DFT results

We ran DFT (r2SCAN) on GdNi$_2$B$_2$ (C2/c, no. 15) and found that its K$_0$ is 170 GPa. When Mn$_4$FeAl$_5$ (P4/mmm, no. 123) is calculated with DFT (r2SCAN), the K$_0$ is 104 GPa. We ran DFT (r2SCAN) on Sc3Ni2Si3 (Cmcm) and found that its K$_0$ is 130 GPa. We ran DFT (r2SCAN) on RhSn$_4$ (I4$_1$/acd, no. 142) and found that its K$_0$ is 74 GPa. When ZnAlPSe (R3m, no. 160) is calculated with DFT (r2SCAN), the K$_0$ is 77 GPa. We ran DFT (r2SCAN) on Ba$_2$CaI$_6$ (P2$_1$/c, no. 14) and found that its K$_0$ is 16 GPa. When LaNi2Al5 (Immm) is calculated with DFT (r2SCAN), the K$_0$ is 102 GPa. When Cu$_2$TeS (Pca2$_1$, no. 29) is calculated with DFT (r2SCAN), the K$_0$ is 76 GPa. We ran DFT (r2SCAN) on Mg2CoCr3S8 (R-3m) and found that its K$_0$ is 91 GPa. When Ca$_4$NH$_5$ (Immm, no. 71) is calculated with r2SCAN+rVV10, the K$_0$ is 46 GPa. We ran DFT (r2SCAN) on ScMnSi (P-62m) and found that its K$_0$ is 97 GPa. When Sr2(CN2)Cl2 (C2/m) is calculated with DFT (r2SCAN), the K$_0$ is 46 GPa. We ran DFT (r2SCAN) on Li$_2$CdGeS$_4$ (I$\bar{4}$, no. 82) and found that its K$_0$ is 42 GPa. We ran DFT (r2SCAN) on LuPdZn (P-62m) and found that its K$_0$ is 105 GPa. When La3YMn4Si4 (P4mm) is calculated with DFT (r2SCAN), the K$_0$ is 66 GPa. When Ti$_2$ZnN MAX phase is calculated with DFT (r2SCAN), the K$_0$ is 153 GPa. We ran r2SCAN+rVV10 on LiCaSb (Pnma, no. 62) and found that its K$_0$ is 39 GPa. We ran DFT (r2SCAN) on FePd12Sn3 (P4/mmm) and found that its K$_0$ is 171 GPa. When Kurrol's salt (NaPO$_3$) (P2$_1$/c, no. 14) is calculated with DFT (r2SCAN), the K$_0$ is 41 GPa. When HgGa$_4$P$_4$Se (R3m, no. 160) is calculated with DFT (r2SCAN), the K$_0$ is 79 GPa. When elpasolite Rb$_2$NaInF$_6$ is calculated with DFT (r2SCAN), the K$_0$ is 45 GPa. We ran DFT (r2SCAN) on TiCo$_5$ (Cmmm, no. 65) and found that its K$_0$ is 194 GPa. When Ti10Si3As3 (P-62m) is calculated with DFT (r2SCAN), the K$_0$ is 142 GPa. We ran DFT (r2SCAN) on W2FeB2 (Immm) and found that its K$_0$ is 319 GPa. When WMn$_2$B$_4$ (Immm, no. 71) is calculated with DFT (r2SCAN), the K$_0$ is 274 GPa. When TiMnFe$_4$ (F$\bar{4}$3m, no. 216) is calculated with DFT (r2SCAN), the K$_0$ is 155 GPa. When Ca3SiBr2 (Immm) is calculated with DFT (r2SCAN), the K$_0$ is 30 GPa. We ran DFT (r2SCAN) on Nb$_5$Si$_3$ (I4/mcm, no. 140) and found that its K$_0$ is 205 GPa. When MgB$_4$ (Pnma, no. 62) is calculated with DFT (PBEsol), the K$_0$ is 162 GPa. We ran DFT (r2SCAN) on β-NiZn (Pm-3m) and found that its K$_0$ is 170 GPa. When Rb2Sb2Te5 (P-1) is calculated with r2SCAN+rVV10, the K$_0$ is 15 GPa. When Mg2CdZn2Te5 (I-4m2) is calculated with r2SCAN+rVV10, the K$_0$ is 44 GPa.